Q: What does r2SCAN meta-GGA give for the ordered Cd₀.₅Zn₀.₅S(110) surface (space group Pna2₁, #33)?
A: The surface energy is 0.46 J/m².

Task: estimate the r2SCAN meta-GGA result for GaRhF₆ (space group R32, #155).
Answer: density 5.14 g/cm³, energy above competing phases 3 meV/atom and cohesive energy 4.05 eV/atom

Task: estimate the r2SCAN meta-GGA result for Zn₂GeO₃ (space group R3c, #161).
Answer: net magnetic moment 0.00 μB per atom

Q: What does HSE06+MBD-FI (on r2SCAN+rVV10's structures) give for α-SnS (scheme: MBD-FI, parts: layers)?
A: The exfoliation energy in HSE06+MBD-FI is 33.1 meV/Å².

Task: estimate the r2SCAN meta-GGA result for Ca₂La₂NiTi₂N₆ (space group I4/mmm, #139).
Answer: volume 14.8 Å³ per atom

Q: What does r2SCAN+rVV10 give for K₁₆LiV₈Mn₇H₄₈ (space group R3m, #160)?
A: The density is 2.40 g/cm³, the energy above competing phases is 13 meV/atom, the cohesive energy is 2.67 eV/atom and the states at Fermi level is 0.02 per eV per atom.

Q: What does r2SCAN+U give for CuNiCoFeO₄ (space group Cm, #8)?
A: The largest atomic moment is 3.87 μB, the magnetisation is 0.00 T and the lead of parallel spins over the best other order is -69 meV per magnetic atom.

Task: estimate the r2SCAN meta-GGA result for TiV₂In (space group Fm3̄m, #225).
Answer: volume 17.0 Å³ per atom

Task: estimate the r2SCAN meta-GGA result for BaSrCa₂Si₂ (space group P2₁/m, #11).
Answer: theoretical band gap 0.51 eV

Task: estimate the r2SCAN+rVV10 result for PtSiSb₂ (space group Cmc2₁, #36).
Answer: net magnetic moment 0.00 μB per atom

Q: What does r2SCAN meta-GGA give for CsAu (space group Cmcm, #63) (spin polarization neglected)?
A: The formation energy is -0.38 eV per atom.

Q: What does r2SCAN meta-GGA give for TaGaC (space group P4/nmm, #129)?
A: The density is 9.87 g/cm³, the energy above competing phases is 304 meV/atom, the cohesive energy is 6.29 eV/atom and the states at Fermi level is 0.24 per eV per atom.